Calculated properties

BiY₄S₂ [Cmcm, orthorhombic] was studied in r2SCAN+rVV10, where its real part ε_1 of the complex permittivity for 633 nm light equals -0.84 and its imaginary dielectric function ε_2(633 nm) equals 11.
Ir₅Ti₄Ca [P4/mmm, tetragonal] was studied in DFT-r2SCAN, where its mean imaginary part of the interband dielectric function from 800 to 2500 nm equals 32.